Computed values

1. Co₂MoNb (Cmmm): PBEsol density 9.825 g/cm³, mean distance to the nearest neighbour 2.621 Å, lattice constant a 5.337 Å, lattice constant b 7.275 Å, lattice constant c 2.670 Å, mean distance from the Nb site to its 12 nearest neighbours 2.637 Å
2. GaMn₂Si (Pmn2₁), ferromagnetic (100) planes stacked antiferromagnetically: PBE density 6.722 g/cm³, mean distance to the nearest neighbour 2.436 Å
3. Ga₂YLaO₆ (P4/mmm): PBEsol density 6.864 g/cm³, mean distance to the nearest neighbour 2.063 Å, lattice constant a 3.828 Å, lattice constant c 7.649 Å, mean distance from the Ga site to its 6 nearest neighbours 1.913 Å
4. TiHfSi₂ (R-3m): PBE density 6.598 g/cm³, mean distance to the nearest neighbour 2.585 Å, lattice constant a 3.779 Å, lattice constant c 17.25 Å, mean distance from the Si site to its 6 nearest neighbours 2.614 Å
5. Ru₂TaTi (Fm-3m): PBE density 11.68 g/cm³, mean distance to the nearest neighbour 2.710 Å, lattice constant a 6.259 Å, mean distance from the Ru site to its 8 nearest neighbours 2.710 Å
6. Mo6C5 (C2/m): r2SCAN density 8.803 g/cm³, mean distance to the nearest neighbour 2.135 Å, lattice constant a 5.276 Å, lattice constant b 9.147 Å, lattice constant c 5.265 Å, β of the conventional cell 109.3 °
7. Nb₂TiN₃ (P-3m1): PBEsol density 7.555 g/cm³, mean distance to the nearest neighbour 2.149 Å, lattice constant a 3.034 Å, lattice constant c 7.601 Å, mean distance from the Ti site to its 6 nearest neighbours 2.110 Å
8. ZrSSe (P3m1): rev-vdW-DF2 density 4.708 g/cm³, mean distance to the nearest neighbour 2.608 Å, lattice constant a 3.709 Å, lattice constant c 5.988 Å, mean distance from the Zr site to its 6 nearest neighbours 2.632 Å
9. AgNi (R-3m): PBEsol density 10.19 g/cm³, mean distance to the nearest neighbour 2.662 Å, lattice constant a 2.693 Å, lattice constant c 12.96 Å, mean distance from the Ag site to its 12 nearest neighbours 2.677 Å
10. AlGa5N6 (Cm): PBEsol density 5.674 g/cm³, mean distance to the nearest neighbour 1.927 Å, lattice constant a 11.68 Å, lattice constant b 3.170 Å, lattice constant c 7.529 Å, β of the conventional cell 105.2 °
11. CO2 (Fd-3m): LDA density 2.365 g/cm³, mean distance to the nearest neighbour 1.359 Å, lattice constant a 6.276 Å, mean distance from the C site to its 4 nearest neighbours 1.359 Å; vs observed: CO2 (dry ice, Pa-3): density = 1560 kg/m³
12. Hg₃Cd₃S₅Te (P3m1): PBEsol density 6.385 g/cm³, mean distance to the nearest neighbour 2.559 Å, lattice constant a 4.215 Å, lattice constant c 20.74 Å, mean distance from the Hg site to its 4 nearest neighbours 2.562 Å